- α-cristobalite SiO<sub>2</sub>(101) surface with 4.9 single silanol groups per nm², band of the O-H stretch of hydrogen-bonded OH bonded to Si (one mode per cell) at the reacting site after the step O-SiMe3* + AlMe2(OiPr) → O-AlMe(OiPr)* + SiMe4 (earlier: SiMe3(NMe2) binds at O-H and loses NMe2 as HNMe2), computational cell 1.6 nm² in area: r²SCAN+rVV10 (remark: such values missed their lab check in r2SCAN+rVV10; the product may have lower forms) harmonic wavenumber 2879 cm-1, harmonic wavenumber with D in place of H 2110 cm-1